DFT results

compound, system, theory, remark, Bader charge of the attacked Si [e], Bader charge of the leaving C [e], Bader charge of the molecule's O [e], Bader charge of the transferred H [e]
non-crystalline SiC hydrogenated to 42 at.% H (cell formula Si40C44H60), "reaction Si-C + CH3OH → Si-OCH3 + H-C of one molecule with one Si-C bond, at one 1.88 Å bond picked as typical, with the attacked Si bonded to 3 C and 1 Si, and the leaving C to 2 H and 2 Si at angles of 101°, 113° and 116° to the bond, in the product", r2SCAN+rVV10, the glass is a bond-switching model, 2.15, -0.72, -1.43, 0.05